* fully passivated Si(100)-2×1 with one OH on each dimer atom along one side of the row and one H on each along the other, band of the bend of OH bonded to Si (mixed with the motion of the slab's own bonds; 2 modes per cell) at the reacting site before the step O-H* + Hf(NEtMe)4 → O-Hf(NEtMe)3* + HNEtMe, 1.2 nm² cell: rev-vdW-DF2 (remark: not checked against measurements) IR intensity per cell with the field normal to the surface 38 km/mol
* amorphous SiO₂ surface with 2.1 trimethylsiloxy and 2.1 OH groups per nm², band of the antisymmetric Si-O stretch of O bonded to two Si (the highest in wavenumber of 3 such; one mode per cell), 1.5 nm² cell: rev-vdW-DF2 (remark: not checked against measurements; one small patch, and a learned potential made the glass) IR intensity per cell with the field normal to the surface 300 km/mol